DFT results

At the transition-state theory on ωB97M-V//r2SCAN+rVV10 with a CCSD(T) cluster correction level, the reaction GeH4(g) + Cl* → H* + GeH3Cl(g) (exchange with a surface group; the two bonds swap partners) at a surface Si atom on Cl-passivated Si(001)-(2×1) (2.36 nm² slab cell) (remark: not checked against measurements) shows a log10 of the rate of crossing the barrier in s⁻¹ (from the gas at 1 Torr, per free site, 400 °C) of -9.6, a log10 of the rate of crossing the barrier in s⁻¹ (from the gas at 1 Torr, per free site, 600 °C) of -6.7, a log10 of the rate of crossing the barrier in s⁻¹ (from the gas at 1 Torr, per free site, 800 °C) of -4.8 and a log10 of the rate of crossing the barrier in s⁻¹ (from the gas at 1 Torr, per free site, 1000 °C) of -3.4.